{"formula": "GeSi₁₁", "sg": "#8", "xc": "GFN1-xTB (tight binding)", "mean atomic volume [Å³/atom]": 22.2}
{"formula": "SnGeO₄", "sg": "#65", "case": "+2% biaxial strain in the (001) plane", "xc": "DFT-PBEsol", "unit cell dimension a [Å]": 6.585, "unit-cell parameter b [Å]": 6.691, "unit-cell edge length c [Å]": 3.015, "theoretical density [g/cm3]": 6.384, "nearest-neighbor distance averaged over all atoms [Å]": 1.951, "shortest bond length from Sn to its first coordination sphere [Å]": 2.030}
{"formula": "Sc₃Ga₂N₅", "sg": "#166", "xc": "PET-OMat-S (machine-learned potential)", "mean atomic volume [Å³/atom]": 10.8}
{"formula": "In2AlGaTe6", "sg": "P1", "xc": "DFT-PBE", "calculated minimum vertical band gap [eV]": 0.644}